We ran HSE06 on r2SCAN geometries on an O atom (bonded to 3 Ga; 3.25 Å from the defect) at an O vacancy with one H 3.9 Å away (charge -1; as H on metal; the missing O was bonded to 2 Ga and 2 Zn; the metals nearest to the vacant site are Ga at 1.4 Å, Ga at 1.7 Å, Ga at 2.1 Å, Ga at 3.0 Å and Ga at 3.6 Å) in a-GaZnO (Ga:Zn = 5:1) (remark: such values missed their lab check; a learned potential made the glass; metals trap two of the electrons; the sign means little, as η is near 1) and found that its quadrupole coupling C_Q of ¹⁷O is -4.42 MHz.
When an O atom (bonded to 1 Ga and 2 Zn; 3.10 Å from the defect) at an O vacancy (charge +2; the missing O was bonded to 3 Ga; nearest metals Ga at 2.0 Å, Ga at 2.5 Å, Ga at 3.1 Å, Ga at 3.5 Å and Ga at 3.5 Å) in amorphous Ga-Zn oxide (Ga:Zn = 2:1) is calculated with DFT-r2SCAN (remark: such values missed their lab check; a learned potential made the glass), the quadrupole coupling C_Q of ¹⁷O is -4.32 MHz and the field-gradient asymmetry η is 0.79.
We ran HSE06 on r2SCAN geometries on an O atom (bonded to 4 In; 3.92 Å from the defect) (the lower in coupling of 2 such) at two interstitial H from a split H2 (charge 0; as one H on metal and a hydroxyl; the metals nearest to either H are In at 1.8 Å, In at 2.6 Å, In at 2.6 Å, In at 2.6 Å and In at 2.7 Å) in amorphous oxide with a metal composition of In:Ga:Zn = 4:1:1 (remark: such values missed their lab check; a learned potential made the glass) and found that its quadrupole coupling C_Q of ¹⁷O is 2.69 MHz.
When an O atom (bonded to 2 In and 1 Ga; 3.71 Å from the defect) at interstitial H (charge +1; as a hydroxyl; nearest metals In at 2.6 Å, Ga at 2.6 Å, In at 2.7 Å, In at 2.8 Å and In at 3.5 Å) in amorphous In-Ga oxide (In:Ga = 2:1) is calculated with LAK on r2SCAN geometries (remark: such values missed their lab check; a learned potential made the glass), the quadrupole coupling C_Q of ¹⁷O is 5.37 MHz.
When an O atom (bonded to 1 In and 3 Zn; 3.56 Å from the defect) at an O vacancy holding one H (charge +1; as H on metal; the missing O was bonded to 2 In and 2 Zn; nearest metals Zn at 2.0 Å, Zn at 2.0 Å, In at 2.2 Å, In at 2.9 Å and Zn at 3.2 Å) in a-InZnO (In:Zn = 1:5) is calculated with HSE06 on r2SCAN geometries (remark: such values missed their lab check; a learned potential made the glass), the quadrupole coupling C_Q of ¹⁷O is 1.47 MHz.
When an O atom (bonded to 3 Ga; 3.57 Å from the defect) at an O vacancy holding one H (charge +1; as H on metal; the missing O was bonded to 2 In and 2 Ga; nearest metals Ga at 1.9 Å, Ga at 2.4 Å, In at 2.4 Å, In at 2.8 Å and In at 3.4 Å) in amorphous In-Ga-Zn oxide (In:Ga:Zn = 2:3:1) is calculated with LAK on r2SCAN geometries (remark: such values missed their lab check; a learned potential made the glass), the quadrupole coupling C_Q of ¹⁷O is 4.24 MHz.
When an O atom (bonded to 3 Ga at 1.88 to 1.90 Å) in a-InGaO (In:Ga = 1:5) (non-defective cell, melt-quench realization 6) is calculated with DFT-r2SCAN (remark: such values missed their lab check; a learned potential made the glass), the quadrupole coupling C_Q of ¹⁷O is 5.93 MHz and the field-gradient asymmetry η is 0.29.
When an O atom (bonded to 1 In and 2 Ga; to 3 Ga without the defect; 3.64 Å from the defect) at interstitial H (charge -1; as a hydroxyl; nearest metals Ga at 2.4 Å, In at 2.6 Å, Ga at 2.7 Å, Ga at 2.8 Å and Ga at 3.1 Å) in a-InGaO (In:Ga = 1:2) is calculated with HSE06 on r2SCAN geometries (remark: such values missed their lab check; a learned potential made the glass; metals trap two of the electrons, and in HSE06 such forms are almost never as stable as charge +1; includes a lasting rearrangement of the glass), the quadrupole coupling C_Q of ¹⁷O is -4.52 MHz.
We ran HSE06 on r2SCAN geometries on an O atom (bonded to 3 In and 1 Ga at 1.91 to 2.30 Å) in amorphous oxide with a metal composition of In:Ga:Zn = 3:2:1 (non-defective cell, melt-quench realization 8) (remark: such values missed their lab check; a learned potential made the glass) and found that its quadrupole coupling C_Q of ¹⁷O is -1.63 MHz.
We ran LAK on r2SCAN geometries on an O atom (bonded to 2 In and 2 Zn; 3.37 Å from the defect) at an O vacancy (charge 0; the missing O was bonded to 1 In and 2 Zn; nearest metals In at 1.3 Å, Zn at 1.7 Å, Zn at 2.7 Å, Zn at 2.8 Å and Zn at 3.2 Å) in amorphous oxide with a metal composition of In:Ga:Zn = 5:1:6 (remark: such values missed their lab check; a learned potential made the glass; includes a lasting rearrangement of the glass) and found that its quadrupole coupling C_Q of ¹⁷O is 1.19 MHz.
When an O atom (bonded to 1 In and 2 Zn; to 2 In and 1 Zn without the defect; 2.73 Å from the defect) at interstitial H (charge -1; as a hydroxyl; nearest metals Zn at 2.5 Å, In at 2.8 Å, Zn at 2.9 Å, Zn at 3.1 Å and In at 3.1 Å) in a-InZnO (In:Zn = 1:2) is calculated with DFT-r2SCAN (remark: such values missed their lab check; a learned potential made the glass; it may ionize in a larger cell; metals trap two of the electrons, and in HSE06 such forms are almost never as stable as charge +1), the quadrupole coupling C_Q of ¹⁷O is 4.35 MHz and the field-gradient asymmetry η is 0.37.
When an O atom (bonded to 2 In and 2 Zn; 3.38 Å from the defect) at an O vacancy (charge +2; the missing O was bonded to 1 In, 1 Ga and 1 Zn; nearest metals Ga at 1.8 Å, Zn at 2.1 Å, In at 2.4 Å, Zn at 3.3 Å and In at 3.4 Å) in amorphous oxide with a metal composition of In:Ga:Zn = 5:1:3 is calculated with LAK on r2SCAN geometries (remark: such values missed their lab check; a learned potential made the glass), the quadrupole coupling C_Q of ¹⁷O is 2.41 MHz.
We ran DFT-r2SCAN on an O atom (bonded to 1 Ga and 3 Zn at 1.89 to 2.18 Å) in amorphous In-Ga-Zn oxide (In:Ga:Zn = 2:1:3) (defect-free, quenched sample 5) (remark: such values missed their lab check; a learned potential made the glass; the sign means little, as η is near 1) and found that its quadrupole coupling C_Q of ¹⁷O is 1.10 MHz and its field-gradient asymmetry η is 1.
When an O atom (bonded to 1 In and 2 Ga; 3.80 Å from the defect) at interstitial H (charge +1; as a hydroxyl; nearest metals Ga at 2.4 Å, Ga at 2.6 Å, In at 2.6 Å, Zn at 2.8 Å and In at 3.3 Å) in amorphous oxide with a metal composition of In:Ga:Zn = 1:4:1 is calculated with DFT-r2SCAN (remark: such values missed their lab check; a learned potential made the glass; includes a lasting rearrangement of the glass), the quadrupole coupling C_Q of ¹⁷O is 4.87 MHz and the field-gradient asymmetry η is 0.22.
We ran LAK on r2SCAN geometries on an O atom (bonded to 1 Ga and 2 Zn; 2.74 Å from the defect) at an O vacancy (charge 0; the missing O was bonded to 1 Ga and 2 Zn; nearest metals Ga at 1.5 Å, Zn at 1.6 Å, Zn at 1.8 Å, Zn at 2.9 Å and Zn at 3.8 Å) in amorphous Ga-Zn oxide (Ga:Zn = 1:1) (remark: such values missed their lab check; a learned potential made the glass) and found that its quadrupole coupling C_Q of ¹⁷O is 4.60 MHz.
When an O atom (bonded to 1 In, 1 Ga and 2 Zn; 3.05 Å from the defect) at interstitial H (charge -1; as H on metal; nearest metals Ga at 1.7 Å, In at 1.9 Å, In at 2.3 Å, Zn at 3.2 Å and Ga at 3.5 Å) in amorphous oxide with a metal composition of In:Ga:Zn = 3:1:2 is calculated with DFT-r2SCAN (remark: such values missed their lab check; a learned potential made the glass; usually not the lowest form at this charge), the quadrupole coupling C_Q of ¹⁷O is -2.16 MHz and the field-gradient asymmetry η is 0.73.
We ran DFT-r2SCAN on an O atom (bonded to 3 In; 2.58 Å from the defect) at an O vacancy holding one H (charge +1; as H on metal; the missing O was bonded to 4 In; nearest metals In at 1.9 Å, In at 2.1 Å, In at 2.4 Å, In at 2.6 Å and In at 3.3 Å) in a-InZnO (In:Zn = 2:1) (remark: such values missed their lab check; a learned potential made the glass) and found that its quadrupole coupling C_Q of ¹⁷O is 4.53 MHz and its field-gradient asymmetry η is 0.54.
When an O atom (bonded to 1 In, 1 Ga and 1 Zn; 2.75 Å from the defect) at an O vacancy holding one H (charge -1; as H on metal; the missing O was bonded to 1 In, 1 Ga and 1 Zn; nearest metals Ga at 1.6 Å, In at 1.9 Å, Zn at 1.9 Å, Ga at 3.2 Å and In at 3.5 Å) in amorphous InGaZnO4 cooled from the melt at 3 K/ps is calculated with DFT-r2SCAN (remark: such values missed their lab check; a learned potential made the glass; metals trap two of the electrons, and in HSE06 such forms are almost never as stable as charge +1; includes a lasting rearrangement of the glass), the quadrupole coupling C_Q of ¹⁷O is 4.52 MHz and the field-gradient asymmetry η is 0.72.
We ran HSE06 on r2SCAN geometries on an O atom (bonded to 1 Ga and 2 Zn; to 1 Ga and 3 Zn without the defect; 2.72 Å from the defect) at an O vacancy holding one H (charge -1; as H on metal; the missing O was bonded to 1 Ga and 3 Zn; nearest metals Zn at 1.7 Å, Ga at 1.8 Å, Zn at 2.1 Å, Zn at 2.1 Å and Ga at 3.4 Å) in amorphous oxide with a metal composition of In:Ga:Zn = 1:3:6 (remark: such values missed their lab check; a learned potential made the glass; it may ionize in a larger cell; metals trap two of the electrons, and in HSE06 such forms are almost never as stable as charge +1; the sign means little, as η is near 1) and found that its quadrupole coupling C_Q of ¹⁷O is -2.69 MHz.
When an O atom (bonded to 1 In and 3 Zn; 3.64 Å from the defect) at an O vacancy (charge +2; the missing O was bonded to 1 In and 3 Zn; nearest metals Zn at 2.1 Å, Zn at 2.1 Å, In at 2.5 Å, Zn at 2.8 Å and In at 3.3 Å) in a-InZnO (In:Zn = 1:3) is calculated with LAK on r2SCAN geometries (remark: such values missed their lab check; a learned potential made the glass), the quadrupole coupling C_Q of ¹⁷O is -2.57 MHz.
When an O atom (bonded to 4 Zn; 3.72 Å from the defect) (the lower in coupling of 2 such) at an O vacancy (charge +2; the missing O was bonded to 2 Ga and 1 Zn; nearest metals Ga at 2.1 Å, Zn at 2.6 Å, Zn at 3.0 Å, Ga at 3.3 Å and Zn at 3.4 Å) in a-GaZnO (Ga:Zn = 1:5) is calculated with DFT-r2SCAN (remark: such values missed their lab check; a learned potential made the glass; the sign means little, as η is near 1), the quadrupole coupling C_Q of ¹⁷O is 1.89 MHz and the field-gradient asymmetry η is 0.91.
When an O atom (bonded to 2 Ga and 1 Zn at 1.83 to 1.96 Å) in amorphous oxide with a metal composition of In:Ga:Zn = 1:2:1 (non-defective cell, melt-quench realization 8) is calculated with DFT-r2SCAN (remark: such values missed their lab check; a learned potential made the glass), the quadrupole coupling C_Q of ¹⁷O is 5.04 MHz and the field-gradient asymmetry η is 0.35.
When an O atom (bonded to 2 In and 2 Zn; 2.86 Å from the defect) at interstitial H (charge -1; as a hydroxyl; nearest metals Zn at 2.4 Å, Zn at 2.5 Å, Zn at 2.8 Å, Zn at 2.8 Å and Zn at 2.8 Å) in amorphous In-Zn oxide (In:Zn = 1:1) is calculated with DFT-r2SCAN (remark: such values missed their lab check; a learned potential made the glass; it may ionize in a larger cell; metals trap two of the electrons, and in HSE06 such forms are almost never as stable as charge +1), the quadrupole coupling C_Q of ¹⁷O is -1.04 MHz and the field-gradient asymmetry η is 0.21.
We ran LAK on r2SCAN geometries on an O atom (bonded to 1 In, 1 Ga and 2 Zn; 3.09 Å from the defect) at an O vacancy holding one H (charge +1; as H on metal; the missing O was bonded to 2 In and 2 Zn; nearest metals Zn at 1.7 Å, In at 2.2 Å, In at 2.5 Å, Zn at 2.7 Å and Ga at 3.2 Å) in amorphous oxide with a metal composition of In:Ga:Zn = 1:1:2 (remark: such values missed their lab check; a learned potential made the glass) and found that its quadrupole coupling C_Q of ¹⁷O is -2.06 MHz.
When an O atom (bonded to 1 In, 2 Ga and 1 Zn; 3.05 Å from the defect) at an O vacancy (charge 0; the missing O was bonded to 1 In and 2 Zn; nearest metals Zn at 1.8 Å, In at 1.8 Å, Zn at 1.8 Å, In at 3.4 Å and In at 3.4 Å) in amorphous oxide with a metal composition of In:Ga:Zn = 1:3:2 is calculated with HSE06 on r2SCAN geometries (remark: such values missed their lab check; a learned potential made the glass), the quadrupole coupling C_Q of ¹⁷O is -1.14 MHz.
We ran DFT-r2SCAN on an O atom (bonded to 4 In; 2.75 Å from the defect) at interstitial H (charge -1; as H on metal; nearest metals In at 1.9 Å, In at 2.1 Å, In at 2.9 Å, In at 3.3 Å and In at 3.4 Å) in In2O3 (amorphous) (remark: such values missed their lab check; a learned potential made the glass; usually not the lowest form at this charge) and found that its quadrupole coupling C_Q of ¹⁷O is 1.97 MHz and its field-gradient asymmetry η is 0.47.